First-principles data

r2SCAN predicts that Be$_2$Ni$_3$Fe in #123 has a root mean square Fermi velocity of 6.20 10⁵ m/s, an unscreened plasma frequency along a of 5.79 eV, an intraband plasma frequency for b-axis polarisation of 5.79 eV and an intraband plasma frequency for c-axis polarisation of 6.10 eV. r2SCAN+rVV10 predicts that Bi8Ge7RuTe20 in Cm has a magnetic moment per atom of 0.0 Bohr magnetons per atom. r2SCAN gives the (130) surface of AlTa$_3$C in #63 a vacuum work function of 4.5 eV. r2SCAN gives a Fe interstitial in Zn$_3$Rh$_4$Ta in #123 an E$_{bind}$ (single Fe interstitial) of -4.80 eV, a relaxation volume Ω$_{rel}$ of an interstitial iron atom of 20.9 Å^3 and a ΔM$_{tot}$ of the cell on adding one Fe atom of 3.56 μB. r2SCAN predicts that BaMn2P2 in I4/mmm has a D$_{calc}$ of 4.82 g/cm³, an E$_{hull}$ (compound itself excluded from the hull) of -225 meV per atom and a cohesive energy of 4.10 eV atom⁻¹. r2SCAN predicts that FeTbSi$_2$ in #63 (remark: 4f moments left out) has a highest magnetic moment on any atom of 2.61 μB, a magnetisation μ$_{0M}$ of 0.00 T, a spin polarization ratio at the Fermi energy (absolute value) of 0.00 % and an energy of the lowest non-ferromagnetic order relative to the ferromagnetic state of -8 meV per magnetic atom. r2SCAN predicts that the (02$\bar{2}$1) surface of Al$_5$La$_9$S$_{21}$ in #146 has a surface energy γ of 0.8 J/m^2. the study of doping limits (r2SCAN, against HSE06's band edges) predicts that chalcopyrite InLiSe$_2$ has an n-type Fermi-level limit below E$_C$ of -0.16 eV, a p-type dopability limit above the valence band edge of 0.54 eV and a max(n-type doping limit below CBM, p-type doping limit above VBM) of 0.54 eV. r2SCAN+rVV10 predicts that the (310) surface of Hf3Ni3Sb4 in I-43d (no spin) (remark: may be polar) has a surface energy γ of 1.7 J/m^2. PBEsol predicts that half-Heusler BiPtLa in #216 has an area-averaged γ of the equilibrium crystal shape (ECS) of 0.959 J/m^2, a flatness of the minimum-surface-energy crystal shape of 1, an elongation of the Wulff shape of 1, a particle sphericity from the Wulff construction of 0.94 and a ΔE$_f$ (5 nm particle) of -0.820 eV atom⁻¹. PBEsol gives Fe$_7$Ge$_3$ in #166 an enthalpy of formation of -0.1 eV atom⁻¹. r2SCAN+rVV10 gives Ca$_5$Si$_2$N$_6$ in #15 a shear modulus of elasticity of 54 GPa and a modulus of elasticity in tension of 139 GPa. r2SCAN predicts that WLu$_2$O$_6$ in #13 has a magnetic moment per atom of 0.0 Bohr magnetons per atom. r2SCAN predicts that ZnLi$_2$SiS$_4$ in #33 has a magnetic moment per atom of 0.0 Bohr magnetons per atom. r2SCAN gives In$_{24}$BiAs$_7$O$_{56}$ in #5 a magnetic moment per atom of 0.0 Bohr magnetons per atom. r2SCAN gives the (3-2-12) surface of Zr3Pd4 in R-3 a surface energy γ of 1.6 J/m^2. r2SCAN+rVV10 predicts that the (111) surface of PN$_9$S in #14 has a surface energy γ of 0.1 J/m^2. r2SCAN+rVV10 predicts that the (100) surface of Ca$_2$Cs$_3$Cl$_7$ in #139 has a surface energy γ of 0.3 J/m^2. r2SCAN gives the (211) surface of Mg7Sc16VO32 in P-43m (remark: may be polar) a surface energy γ of 1.6 J/m^2. r2SCAN predicts that the (010) surface of Sn$_4$In$_2$NiY$_2$ in #65 (remark: on the Y side of (010), nearest to Sn and Y) has an E$_a$(H$_2$O* dissociation, r2SCAN) of 0.72 eV and an E$_{TS}$ for H$_2$O dissociation in r2SCAN of -0.153 eV. r2SCAN predicts that Au2Sn3 in P63/mmc has a magnetic moment per atom of 0.0 Bohr magnetons per atom. RPBE gives the (0001) surface of Al$_8$TiC$_7$ in #166 an E$_{ads}$(H) from RPBE of -0.26 eV. r2SCAN+rVV10 predicts that Y$_4$Sb$_3$Se in #65 has a magnetic moment per atom of 0.0 Bohr magnetons per atom. a learned potential, on slabs that it relaxed and DFT didn't predicts that AgAsTeO6 in P-31c has a mean surface energy γ of the equilibrium morphology (slabs relaxed by ML force field, not by DFT) of 0.75 J/m^2, a percentage area of the dominant form in the equilibrium habit, from slabs optimised with a machine-learned interatomic potential and not DFT of 47 %, a flatness of the equilibrium crystal shape from slabs relaxed with a machine-learning potential rather than DFT of 1.91, an equilibrium crystal shape (ECS) elongation from MLFF-relaxed slabs without DFT relaxation of 1 and a sphericity of the equilibrium crystal shape from slabs relaxed with a machine-learning potential rather than DFT of 0.88.